IrO(EtCp) adsorbed on Ir(100)
functional: rev-vdW-DF2
remark: an adsorbate's ring lies on the surface, and has nearly left its metal
shortest adsorbate-surface Ir-Ir bond length: 2.51 angstrom
nearest surface Ir distance from adsorbate C: 2.12 angstrom
maximum C–C bond distance in the adsorbate: 1.52 angstrom
adsorbate Ir–C bond length: 2.11 angstrom
adsorbate Ir–O bond length: 1.74 angstrom